DFT results

We ran RPBE//r2SCAN+rVV10 on the reaction Si3H8(g) → Si2H5* + SiH3* (dissociative adsorption; Si2H5 goes to the Ge rest atom and SiH3 to the Ge adatom) at an adatom and the nearest rest atom (bare Ge and bare Ge) on clean Ge(111)-2×2 with adatoms (1.66 nm² cell) (remark: r2SCAN+rVV10 missed its lab check on barriers) and found that its activation barrier (from the adsorbed state) is 0.85 eV, its transition-state energy (relative to the separated reactants) is 1.11 eV, its reverse barrier is 1.57 eV and its overall barrier (largest rise from any state to a later one) is 1.11 eV.
When the reaction N-H* + Si(nPr)Cl3 → N-Si(nPr)Cl2* + HCl (first ligand exchange) on β-Si3N4(0001) substrate with reactive-site densities of 6.0 NH2/nm² and 6.0 NH/nm² (periodic surface cell, 1.50 nm²) is calculated with RPBE//r2SCAN+rVV10 (remark: r2SCAN+rVV10 missed its lab check on barriers), the activation barrier (largest rise from a minimum to a saddle) is 1.27 eV and the transition-state energy (relative to the separated reactants) is 1.52 eV.
We ran RPBE//r2SCAN+rVV10 on the reaction O-GeH3* + H2O → O-GeH2(OH)* + H2 (co-reactant's ligand exchange; following O-H* + Ge2H6 → O-GeH3* + GeH4; the grafted Ge is bonded to one O of the surface; GeH3 = germyl) on α-cristobalite SiO2(101) with 4.9 single silanols per nm² (1.63 nm² cell) (remark: r2SCAN+rVV10 missed its lab check on barriers) and found that its activation barrier (from the adsorbed state) is 1.88 eV, its transition-state energy (relative to the separated reactants) is 1.57 eV and its reverse barrier (from the adsorbed products) is 1.88 eV.
We ran HSE06-D3(BJ)//r2SCAN+rVV10 on the etch step *HfCl + HCl(g) → *HfCl-Cl + H (on 1 O), where Cl is shared with Hf (HCl splitting its H-Cl bond; once the site has reacted with 1 HCl) on bare (001) surface of monoclinic HfO2 (1.06 nm^2 surface supercell) (remark: not checked against measurements; the surface is metastable, as it has a lower form) and found that its activation barrier (from the adsorbed state) is 0.09 eV, its transition-state energy (relative to the separated reactants) is -0.21 eV, its reverse barrier is 0.91 eV and its overall barrier (largest rise from any state to a later one) is 0.09 eV.
We ran HSE06-D3(BJ)//r2SCAN+rVV10 with a ωB97M-V cluster correction on the etch step (*Si)2(*SiH)Si(NH2) + HCl(g) → (*Si)2SiCl(NH2) + *SiH2 (HCl breaking the Si-Si dimer bond) on Si(100)-(2×1), with one H on each dimer atom (1.18 nm² cell) (remark: r2SCAN+rVV10 missed its lab check on barriers; a higher saddle may lie on the way; a proton is already shared or passed in the adsorbed state) and found that its activation barrier (from the adsorbed state) is 1.58 eV.
When the etch step *Ga + *NH + HF(g) + NH3(g) → *Ga-F + *NH-H + NH3(g) (HF splitting its H-F bond over Ga and NH, with NH3 as the proton's relay) on GaN(10-10), with one NH2 on each top Ga and one H on each top N (0.99 nm² cell) is calculated with r2SCAN+rVV10 (remark: not checked against measurements; a barrierless path may exist; a higher saddle may lie on the way; other bonds change too; the saddle covers only a later part of the step), the activation barrier (from an intermediate) is 0.51 eV, the transition-state energy (relative to the separated reactants) is -0.74 eV and the overall barrier (largest rise from any state to a later one, desorption included) is 1.26 eV.